Simulation summary

| compound | symmetry | system | theory | remark | DOS near EF (about ±0.2 eV) [states/eV per atom] |
|---|---|---|---|---|---|
| Ca2Zn3 | P4/mbm | (100) surface, 14.1 Å film | OFR2 | doubtful | 0.630 |
| Au₈AgZn₆ (0001) | No. 148 | 10.6-Å-thick slab | HSE06 | - | 0.246 |
| TiW3N4 | Imm2 | (100) surface, 4.3 Å film | PBEsol | - | 0.851 |
| Sr2Pt2Al3 | C2/m | (001) surface, 19.4 Å film | r2SCAN+SOC | - | 0.367 |
| Pt₂NiAl₄ (101̄0) | No. 166 | 6.0-Å-thick slab | vdW-DF3-opt2 | - | 0.427 |
| Ti₂PdZn (100) | No. 139 | 5.8-Å-thick slab | PBEsol | - | 1.284 |
| titanium(II) selenide (112̄0) | No. 187 | 11.8-Å-thick slab | PBEsol | - | 0.670 |
| BaPtBi₃ | No. 31 | - | vdW-DF3-opt2 | - | 0.478 |